First-principles data

Task: estimate the RPBE result for the coincidence interface of Mo(110) with Si-terminated 3C-SiC(111) (periodic interface cell with 6:5 surface cells, 19.5° between the lattices, SiC strain 2.3% × 0.2%) (remark: not checked against measurements; an idealized interface; its electronic or magnetic state is unsure).
Answer: work of separation for cohesive failure in the Mo, leaving its interfacial layer bonded to the other side 5.27 J m⁻²

Q: What does RPBE give for the coincidence interface of Mo(110) with Ti-terminated TiN(111) (periodic interface cell with 14:13 surface cells, 0.8° between the lattices, TiN strain 0.2% × -2.7%) (remark: not checked against measurements; an idealized interface)?
A: The work of separation for cohesive failure in the Mo, leaving its interfacial layer bonded to the other side is 5.29 J m⁻².

Task: estimate the r2SCAN+rVV10 result for the coincidence interface of Mo(110) with O-terminated α-quartz SiO2(0001) (periodic interface cell with 17:6 surface cells, 4.7° between the lattices, SiO2 strain -0.9% × -4.3%) (remark: not checked against measurements; an idealized interface; the partner is strained, as a thick film wouldn't be; the partner has distorted; the bare oxygen-rich face may have a lower form).
Answer: work of separation for cohesive failure in the Mo, leaving its interfacial layer bonded to the other side 6.50 J m⁻²

Task: estimate the RPBE result for the coincidence interface of Mo(110) with Al-terminated α-Al2O3(0001) (periodic interface cell with 11:4 surface cells, 7.1° between the lattices, Al2O3 strain 2.4% × -3.9%) (remark: not checked against measurements; an idealized interface; the partner is strained, as a thick film wouldn't be; its electronic or magnetic state is unsure).
Answer: work of separation for cohesive failure in the Mo, leaving its interfacial layer bonded to the other side 5.23 J m⁻²

Q: What does RPBE give for the coincidence interface of Mo(110) with β-Si3N4(0001) (periodic interface cell with 15:2 surface cells, 19.5° between the lattices, Si3N4 strain 3.6% × 1.5%) (remark: not checked against measurements; an idealized interface; the partner is strained, as a thick film wouldn't be; a lower structure may exist)?
A: The work of separation for cohesive failure in the Mo, leaving its interfacial layer bonded to the other side is 5.11 J m⁻².